Computed values

crystal & symmetry & method & energy difference ΔE with respect to the R32 arrangement having 100% dissimilar-atom pairs [meV/atom] \\
\hline
YGaAl$_{2}$O$_{6}$ & R3 & DFT-PBE & -71.72 \\